Compound, Symmetry, Case, Method, Result, expt.
rhombohedral silver indium telluride (AgInTe2), R3m, "(11-20)-oriented surface, d_slab = 6.9 Å", PBEsol, electron affinity 4.67 eV, -
FeB-type titanium monosilicide, Pnma, -, r2SCAN, energy of formation -0.80 eV/atom, formation enthalpy -39.2 kcal/mol (298 K)